According to LDA, U2Mo (P6/mmm) has a G of 96 GPa and a modulus of elasticity of 249 GPa.
According to r2SCAN, Ta₁₅Ba₂O₃₂ (R3̄) has a G of 79 GPa and a modulus of elasticity of 201 GPa.
At the r2SCAN level, HgPdTe (Pnma) shows a G of 7 GPa and a modulus of elasticity of 19 GPa.
According to PBEsol, Mg₂CaSi₄As₆ (P312) has a G of 36 GPa and a modulus of elasticity of 91 GPa.